Task: estimate the transition-state theory on optB88-vdW//r²SCAN+rVV10 (no better than guessing on published processes) result for the initial uptake of tricarbonyl(trimethylenemethane)ruthenium after the inhibitor aniline (100 Pa; a full layer wherever it stays) on bare Ru(0001) vs. hydroxylated m-ZrO2(-111), σ(μ-OH) = 4.5 nm⁻² (precursor at 10 Pa) (remark: r2SCAN+rVV10 missed its lab check on sticking probabilities; first steps on ideal surfaces, not a film's selectivity; the limits are for a further step that takes 1 s or no time; this approach missed its lab check on selectivity; uptake on Ru(0001) may be too high).
Answer: lower limit of log10 r_uptake(Ru(0001)) − log10 r_uptake(ZrO2) at 150 °C 13.5 and upper bound for the uptake rate on Ru(0001) relative to that on ZrO2, as log10, at 150 °C 16.3